First-principles data

Compound, Functional, Remark, Result
homogeneous gas reaction in which TiF4 and Ga(CH3)3 swap ligands to yield Ti(CH3)F3 and Ga(CH3)2F, ωB97M-V//ωB97X-D3(BJ), not checked against measurements; DFT didn't confirm the whole path, singlet TS enthalpy at 298 K with respect to the isolated reactants (step 1 of 2) -0.4 kJ/mol
homogeneous gas reaction in which TiBr4 and In(CH3)3 swap ligands to yield Ti(CH3)Br3 and In(CH3)2Br, r2SCAN-D4//ωB97X-D3(BJ), "not checked against measurements; part of the path wasn't followed, so the barrier may be higher", enthalpy of the singlet transition state relative to the separated reactants at 298 K 4.2 kJ/mol
gas-phase ligand exchange PtH2(MeCp)(CH3) + AlH3 → PtH3(MeCp) + AlH2(CH3), PBE0-D3(BJ)//ωB97X-D3(BJ), "not checked against measurements; part of the path wasn't followed, so the barrier may be higher", singlet TS enthalpy at 298 K with respect to the isolated reactants (step 1 of 2) 12.3 kJ/mol
bimolecular gas-phase insertion step SiCl2 + CuI → Cu(SiCl2I), ωB97M-V//ωB97X-D3(BJ), this method missed its lab check on activation energies, singlet TS enthalpy at 298 K with respect to the isolated reactants (step 2 of 2) -91.1 kJ/mol
homogeneous gas reaction in which WH2(O)F2 and BH3 swap ligands to yield WH3(O)F and BH2F, r2SCAN-D4//ωB97X-D3(BJ), not checked against measurements, singlet TS enthalpy at 298 K with respect to the isolated reactants (step 2 of 2) -99.6 kJ/mol
homogeneous gas reaction in which Ir(CH2CHCH2)(CO)3 and Zn(C2H5)2 swap ligands to yield Ir(C2H5)(CO)3 and Zn(CH2CHCH2)(C2H5), ωB97M-V//ωB97X-D3(BJ), "not checked against measurements; DFT didn't confirm the whole path; the saddle lies below the separated products; part of the path wasn't followed, so the barrier may be higher", enthalpy of the singlet transition state relative to the separated reactants at 298 K 13.2 kJ/mol